DFT results

Sc3PdO, (100) slab, ca. 9 Å thick, in the ordered crystal's own setting by HSEsol+SOC -> electronic density of states near the Fermi level (within about 0.2 eV) 0.548 states/eV per atom